Q: What does HSE06 on r²SCAN geometries give for an In atom (bonded to 5 O; 3.70 Å from the defect) at an O vacancy holding one H (charge +1; as H on metal; the missing O was bonded to 1 In, 2 Ga and 1 Zn; nearest metals Ga at 1.8 Å, Ga at 2.1 Å, In at 2.2 Å, Zn at 2.4 Å and Zn at 3.6 Å) in In-Ga-Zn oxide (amorphous, 1:2:1 metal atomic ratio) (remark: such values missed their lab check, which had only other elements; a learned potential made the glass)?
A: The indium-115 quadrupolar coupling C_Q is 254 MHz.

Task: estimate the LDA result for the polar Pca2₁ phase of ZrO<sub>2</sub> with 3.12 cat.% Ba and compensating vacancies on 1.56% of O sites (+2% biaxial strain relative to the polar phase's (001) plane, lowest-energy orientation for this phase, one Zr<sub>31</sub>BaO<sub>63</sub> SQS cell) (remark: not checked against measurements).
Answer: theoretical bandgap (counting any defect levels) 3.68 eV

Q: What does r²SCAN with HSE06 band edges + a hydrogenic model with r²SCAN's band mass give for a K interstitial defect (K<sub>i</sub>) in anatase TiO<sub>2</sub> (under the most favourable growth conditions for the dopant, Δμ_K = -1.66 eV relative to the elemental phase) (remark: a lower state may be missing; not checked against measurements)?
A: The defect formation energy at the valence band maximum (q = 0) is 4.72 eV.

Q: What does PBEsol give for the Ti_Si substitution in the TiN(001)/amorphous SiO<sub>2</sub>/TiN(001) sandwich containing 1.7 extra O per nm² (2.1 angstrom from the electrode's outer atomic plane at interface no. 1, bonding partners 1 N and 3 O, 8.6×10¹³ per square centimetre) (remark: one site in one model; not checked against measurements)?
A: The formation energy at the electrode's Fermi level (against hcp Ti and Si) is -1.45 eV.

Task: estimate the ωB97M-V/SMD//B3LYP-D4 result for the aqueous cleavage of the Zn-O bond of Zn(OH)(H2O)2-OIn(OH)2(H2O) (a cluster model of an oxide of In, Ga, Zn or Sn, such as IGZO or ITO) by oxalic acid (3 additional explicit water molecules, 1 M etchant, pathway in which the metal first binds the incoming group) (remark: this method missed its lab check; the change with temperature is unreliable; rough, as its top isn't a saddle; the metal has fewer neighbors than in many solids, so may react far more easily than its film; the metal may hold too few waters; ωB97M-V's barriers on metals are below measured ones; forms with a further bridge, which can be much lower, were left out).
Answer: Gibbs free energy barrier at 80 °C (largest rise from the reactants or any preceding minimum) 43.6 kJ/mol and per-bond log10 TST rate (rate in s⁻¹) for 1 M etchant at T = 80 °C 6.4

Q: What does optB88-vdW//rev-vdW-DF2 give for Si-terminated Mo<sub>5</sub>Si<sub>3</sub>(110) with an adlayer of Cl atoms (surface cell area 1.01 nm²) (remark: not checked against measurements)?
A: The adlayer formation energy per adsorbate at 1.0/nm², with gas-phase Cl<sub>2</sub> as the reference state is -2.50 eV, the adlayer formation energy per adsorbate at 2.0/nm², with gas-phase Cl<sub>2</sub> as the reference state is -2.48 eV, the adlayer formation energy per adsorbate at 3.0/nm², with gas-phase Cl<sub>2</sub> as the reference state is -2.45 eV, the adlayer formation energy per adsorbate at 5.0/nm², with gas-phase Cl<sub>2</sub> as the reference state is -2.26 eV, the adlayer formation energy per adsorbate at 6.0/nm², with gas-phase Cl<sub>2</sub> as the reference state is -2.20 eV and the adlayer formation energy per adsorbate at 7.0/nm², with gas-phase Cl<sub>2</sub> as the reference state is -2.11 eV.

Task: estimate the r²SCAN+rVV10 result for H2O adsorbed on a full inhibitor layer of butanal (bound by butanal → C4H7O* + ½ H2; 5.9 per nm²) on Mo (110), bare (1.54 nm² supercell) (remark: the reference surface relaxed to a lower form).
Answer: d(H_ads–O_surf), shortest 2.25 Å and net Bader charge on the adsorbed molecule -0.02 e

Q: What does r²SCAN-D4//ωB97X-D3(BJ) give for the gas-phase dissociative electron attachment e⁻ + TeOCl2 → TeOCl + Cl⁻ (remark: not checked against measurements)?
A: The thermochemical threshold at 0 K is -0.91 eV.